First-principles data

| formula | system | method | Hirshfeld charge q_Ru in reactant 1 [e] | reacting H-N bond distance in reactant 2 [Å] | H–N Mayer bond order in the second reactant (reacting bond) |
|---|---|---|---|---|---|
| the gas-phase reaction Ru(acac)2(CO) + SiH3NHSiH3 → RuH(N(SiH3)2)(acac)2(CO) | second reactant: a molecular model of an imide bridge; surface modeled: silicon nitride; acac: acetylacetonate | ωB97X-D3(BJ) | 0.49 | 1.01 | 0.91 |